With HSE06 (partly with r2SCAN force constants) + T-matrix and Boltzmann transport, we obtain for interstitial Ni in alpha-Al2O3 [R-3c] (neutral, 1e20 defects/cm³) (remark: the same calculation in r2SCAN missed its lab check) a phonon thermal conductivity normal to the c-axis at 300 K of 23.7 W/mK and a phonon thermal conductivity parallel to the c-axis at T = 300 K of 25.7 W/mK.
With binary-encounter-Bethe (BEB) theory on G0W0 levels//ωB97X-D3(BJ), we obtain for gaseous GeH2(NH2) (name: amidodihydridogermanium) (remark: not checked against measurements) a total electron impact ionisation cross-section at 50 eV of 7.39 Å², a total electron impact ionisation cross-section at 70 eV of 7.51 Å², a total electron impact ionisation cross-section at 100 eV of 7.07 Å², a total electron impact ionisation cross-section at 200 eV of 5.35 Å², a total electron impact ionisation cross-section at 500 eV of 3.03 Å² and a total electron impact ionisation cross-section at 1000 eV of 1.81 Å².
With r2SCAN+rVV10, we obtain for Ge(100)-(2×1), with one H on each dimer atom, after replacing 6.3 H per nm² by Cl (1.28 nm² cell) (remark: from a provisional projection) an initial-state average ICOHP of the back bonds to Ge left unbroken, for surface Ge that gains 1 added Cl neighbours of -5.08 eV and a ⟨ICOHP⟩ of intact Ge–Ge backbonds, after modification, surface Ge with 1 added Cl of -4.99 eV.
Calculations on an N atom (bonded to 5 Ta at 2.08 to 2.22 Å; 2.1 Å from the defect's centre; 1.5 Å into the electrode from the electrode's outer plane) at interstitial H (3.2 Å into the electrode from the electrode's outer plane) in a stack of TaN(001)/amorphous HfO$_{2}$/TaN(001) with an excess of 4.8 O atoms nm⁻² with r2SCAN ΔSCF (remark: atoms' shifts narrowly missed their lab check; one small model of the interface; the stack has a lower, rebuilt form) yield a N 1s CLS vs. the same atom with the defect absent of -0.86 eV.
Calculations on wurtzite Al0.75Sc0.25N with O on 6.25% of the anion sites and compensating vacancies on 2.08% of the cation sites ((0001) film at +3% biaxial strain, one quasi-random Al35Sc12N45O3 cell) with r2SCAN+rVV10 yield an average Bader charge of Al of 2.50 e and an average Bader charge of N of -2.35 e.
Calculations on the reaction CH3* → CH2* + H* on Si-terminated NiSi2(111) precovered with 5.2 CH3 per nm² (slab cell with a surface area of 1.15 nm²) with optB88-vdW//rev-vdW-DF2 (remark: the same calculation in rev-vdW-DF2 missed its lab check on clean surfaces' barriers) yield an E$_{TS}$ − E$_{IS}$, with the adsorbed reactant as initial state of 1.72 eV, a reverse activation barrier from the separately adsorbed products of 0.85 eV and a ΔE$_{a}$,app (covered − clean), with gas-phase reference states of 0.05 eV.
Calculations on the reaction WF6* → WF5* + F* on Si-terminated tetragonal WSi2(112) precovered with 7.2 H per nm² (1.24 nm² cell) with harmonic transition-state theory on r2SCAN+rVV10//rev-vdW-DF2 (remark: the same calculation in rev-vdW-DF2 missed its lab check on clean surfaces' barriers; the layer rearranges into a higher form than its reference, and a lower one may exist; any barrier to entering the layer is left out; only an estimate, as no saddle converged; may be too fast, as any rise to the separated fragments isn't counted) yield a common logarithm of the reaction probability per surface collision from the gas phase at 300 °C, layer blocking not included of -0.1.
Calculations on an In atom (bonded to 5 O at 2.07 to 2.28 Å) (the lower in coupling of 2 such) in amorphous In-Zn oxide (In:Zn = 1:2) (defect-free, quenched sample 6) with HSE06 on r2SCAN geometries (remark: such values missed their lab check, which had only other elements; a learned potential made the glass) yield a ¹¹⁵In quadrupolar coupling constant C_Q of -203 MHz.
Calculations on a single Ti adatom at a close-packed step on vicinal V(110) with DFT-PBEsol yield a closest V contact distance at the base of the step of 2.38 Å, an AIM atomic charge at the step's foot of 0.40 e and a magnitude of the Hirshfeld-partitioned spin moment at the step foot of 0.02 μB.
With DFT (r2SCAN), we obtain for B diffusion along the Σ5 (210)[001] symmetric tilt grain boundary in bcc Mo (remark: this method missed its lab check) an energy of B in the substitutional position above its ground-state configuration there of 0.00 eV.
Calculations on a Ga vacancy near the HfO$_{2}$/GaAs(110) interface (depth 7.1 Å in GaAs from interface 2, the lower (110) GaAs face in contact with HfO$_{2}$, bonded to 4 As) with HISS (remark: one site in one model; the same calculation in HSE06 missed its lab check) yield an effective Hubbard correlation energy U of the defect at charge -2 of 0.31 eV.
Calculations on gaseous MnCp(CO)(OH2) (name: aqua(carbonyl)(cyclopentadienyl)manganese) with binary-encounter-Bethe (BEB) theory on Hartree-Fock orbitals with an ωB97M-V threshold (remark: not checked against measurements; a ground state's spin is unsure) yield an electron-impact ionization rate constant (Maxwellian EEDF, T$_{e}$ = 2 eV) of 1.4e-15 m³/s, an electron-impact ionization rate constant (Maxwellian EEDF, T$_{e}$ = 3 eV) of 6.7e-15 m³/s, an electron-impact ionization rate constant (Maxwellian EEDF, T$_{e}$ = 5 eV) of 3.1e-14 m³/s and an electron-impact ionization rate constant (Maxwellian EEDF, T$_{e}$ = 10 eV) of 1.4e-13 m³/s.
Calculations on B on Al's site next to a vacancy of Al in wurtzite AlN [P63mc] (charge -1, spin 1, about C1 symmetry, nucleus: B with 4 N at 1.59 to 1.66 Å, part of the defect, 1.59 Å from the atom with the most spin) with r2SCAN on HSE06 geometries (remark: in a test radical the isotropic part was over 25% off the all-electron value) yield an a$_{iso}$(¹¹B) of -13.4 MHz and a dipolar hyperfine coupling T of ¹¹B (A∥ = a$_{iso}$ + 2T) of 1.22 MHz.
Calculations on the N-for-O substitution in amorphous Ga-Zn oxide with 1 Ga to every 1 Zn (for E$_{F}$ at the conduction band minimum and ½N$_{2}$ and ½O$_{2}$ reservoirs, at the oxygen site formerly bound to gallium at 1.85, 1.86 and 1.87 Å) with hybrid DFT (HSE06) (remark: a learned potential made the glass; not checked against measurements, and a related check on crystals missed; one site in one model) yield a defect formation energy E^f[X^q] for q = +1 of 6.26 eV and a defect formation energy E^f[X^q] for q = -1 of 3.52 eV.
With transition-state theory with Eckart tunneling on PBE0-D3(BJ)//ωB97X-D3(BJ), we obtain for the gas-phase protolysis TaHCp2Cl2 + HCl → TaCp2Cl3 + H2 (remark: the same calculation in ωB97M-V missed its lab check on rates) a log10 k$_{HPL}$ at 100 °C (k in cm³/molecule/s) of -26.7, a log10 k$_{HPL}$ at 200 °C (k in cm³/molecule/s) of -24.0, a log10 k$_{HPL}$ at 300 °C (k in cm³/molecule/s) of -22.2 and a log10 k$_{HPL}$ at 400 °C (k in cm³/molecule/s) of -20.9.
With r2SCAN on r2SCAN+rVV10 geometries, we obtain for the reaction Si-CH3 + HBr → Si-Br + CH4 of one molecule with one Si-CH3 bond in OSG network (SiCOH) of composition Si$_{30}$C$_{10}$O$_{55}$H$_{30}$ with a third as many CH3 groups as silicon atoms (mean of representative bonds, n = 3) (remark: barely checked against measurements; the glass is a bond-switching model; probably about 0.2 eV too low, to judge by coupled cluster on molecules) a transition state energy E$_{TS}$ (referenced to the free gas and pristine glass) of 1.99 eV and an E$_{a}$ (from the molecule's lowest state next to the bond) of 1.81 eV.